DFT results

At the r2SCAN+U level, Li$_{4}$PbMnO$_{6}$ (No. 5) shows a largest atomic moment of 2.66 μB, a magnetisation of 0.00 T and a lead of parallel spins over the best other order of -6 meV per magnetic atom.
At the DFT (r2SCAN) level, CaMoO$_{3}$ (No. 62) shows a largest atomic moment of 0.86 μB, a magnetisation of 0.00 T, a size of the spin polarisation at Fermi level of 0.00 % and a lead of parallel spins over the best other order of -90 meV per magnetic atom.
According to DFT (r2SCAN), Ba$_{5}$Ag$_{2}$Bi (No. 140) (remark: the magnetic order is undecided) has a largest atomic moment of 0.04 μB, a magnetisation of 0.01 T and a size of the spin polarisation at Fermi level of 5 %.
According to r2SCAN+U, Cu$_{3}$W$_{2}$O$_{9}$ (No. 62) has a largest atomic moment of 0.74 μB, a magnetisation of 0.00 T and a lead of parallel spins over the best other order of -11 meV per magnetic atom.
According to DFT (r2SCAN), Sc5Si2Se2 (Cmce) has a largest atomic moment of 0.38 μB, a magnetisation of 0.15 T, a size of the spin polarisation at Fermi level of 15 % and a lead of parallel spins over the best other order of 8 meV per magnetic atom.
According to DFT (r2SCAN), Mn6Sn2CN (P4/mmm) has a largest atomic moment of 3.34 μB, a magnetisation of 0.00 T, a size of the spin polarisation at Fermi level of 0.00 % and a lead of parallel spins over the best other order of -149 meV per magnetic atom.
According to DFT (r2SCAN), Sc$_{2}$Co$_{3}$Al (No. 166) (remark: the magnetic order is undecided) has a largest atomic moment of 1.58 μB, a magnetisation of 0.00 T, a size of the spin polarisation at Fermi level of 0.00 % and a lead of parallel spins over the best other order of -2 meV per magnetic atom.
According to r2SCAN+U, Mn$_{2}$Sn$_{3}$O$_{8}$ (No. 12) has a largest atomic moment of 4.14 μB, a magnetisation of 0.00 T and a lead of parallel spins over the best other order of -1 meV per magnetic atom.
At the DFT (r2SCAN) level, AlTi$_{2}$O$_{5}$ (No. 12) (remark: the magnetic order is undecided) shows a largest atomic moment of 0.42 μB, a magnetisation of 0.13 T, a size of the spin polarisation at Fermi level of 100 % and a lead of parallel spins over the best other order of 0.0 meV per magnetic atom.
According to DFT (r2SCAN), Ce$_{6}$NbO$_{12}$ (No. 148) (remark: the magnetic order is undecided) has a largest atomic moment of 0.77 μB, a magnetisation of 0.20 T, a size of the spin polarisation at Fermi level of 100 % and a lead of parallel spins over the best other order of 2 meV per magnetic atom.
According to DFT (r2SCAN), L12 NiPt$_{3}$ has a largest atomic moment of 1.08 μB, a magnetisation of 0.00 T, a size of the spin polarisation at Fermi level of 0.00 % and a lead of parallel spins over the best other order of -24 meV per magnetic atom.
According to DFT (r2SCAN), Ba3MgSn3 (Cmcm) (remark: the magnetic order is undecided) has a largest atomic moment of 0.07 μB, a magnetisation of 0.02 T and a size of the spin polarisation at Fermi level of 56 %.
According to r2SCAN+U, Sr2La2Cu3FeO10 (Pbam) has a largest atomic moment of 3.82 μB, a magnetisation of 0.00 T, a size of the spin polarisation at Fermi level of 0.00 % and a lead of parallel spins over the best other order of -137 meV per magnetic atom.
According to DFT (r2SCAN), MgCoF$_{6}$ (No. 148) has a largest atomic moment of 3.39 μB, a magnetisation of 0.00 T and a lead of parallel spins over the best other order of -8 meV per magnetic atom.
According to DFT (r2SCAN), MnCoB (No. 69) has a largest atomic moment of 2.86 μB, a magnetisation of 0.80 T, a size of the spin polarisation at Fermi level of 52 % and a lead of parallel spins over the best other order of -25 meV per magnetic atom.
According to DFT (r2SCAN), Ba$_{3}$GaO$_{5}$ (No. 140) has a largest atomic moment of 0.50 μB, a magnetisation of 0.08 T, a size of the spin polarisation at Fermi level of 100 % and a lead of parallel spins over the best other order of 24 meV per magnetic atom.